With DFT-r2SCAN, we obtain for SrAl2Sn2 in I4/mmm a colour parameter L* of 81, a colour parameter a* of -3, a yellowness (b*) of -3 and a chroma (C*ab) of 4. Calculations on W2RhPt6 in C2/m with DFT-r2SCAN yield a colour parameter L* of 84, a colour parameter a* of 1, a yellowness (b*) of 1 and a chroma (C*ab) of 1. Calculations on Gd4C2Br3 in Pnma with DFT-r2SCAN yield a colour parameter L* of 55, a colour parameter a* of 2, a yellowness (b*) of -1 and a chroma (C*ab) of 3. Calculations on CaCu2P2 in I4/mmm with DFT-r2SCAN yield a colour parameter L* of 73, a colour parameter a* of -2, a yellowness (b*) of 3 and a chroma (C*ab) of 4. With DFT-r2SCAN, we obtain for La2Co3 in Cmce a colour parameter L* of 81, a colour parameter a* of -1, a yellowness (b*) of 1 and a chroma (C*ab) of 1. Calculations on La6PtAu5 in Immm with DFT-r2SCAN yield a colour parameter L* of 84, a colour parameter a* of -8, a yellowness (b*) of 25 and a chroma (C*ab) of 26. Calculations on Sc3Cu in Immm with DFT-r2SCAN yield a colour parameter L* of 75, a colour parameter a* of -4, a yellowness (b*) of 4 and a chroma (C*ab) of 6. Calculations on Sr2Pd3PtSn4 in P-4m2 with DFT-r2SCAN yield a colour parameter L* of 83, a colour parameter a* of -1, a yellowness (b*) of 17 and a chroma (C*ab) of 17. With DFT-r2SCAN, we obtain for Y3BiS2 in P-3m1 a colour parameter L* of 68, a colour parameter a* of 14, a yellowness (b*) of 20 and a chroma (C*ab) of 24. Calculations on AgPtO3 in Fd-3m with DFT-r2SCAN yield a colour parameter L* of 51, a colour parameter a* of -1, a yellowness (b*) of -16 and a chroma (C*ab) of 16. Calculations on Nb2AuN in Cmcm with DFT-r2SCAN yield a colour parameter L* of 80, a colour parameter a* of 1, a yellowness (b*) of 4 and a chroma (C*ab) of 4. Calculations on half-Heusler ZrCoSn with DFT-r2SCAN yield a colour parameter L* of 73, a colour parameter a* of 0.00, a yellowness (b*) of 0.00 and a chroma (C*ab) of 0.00.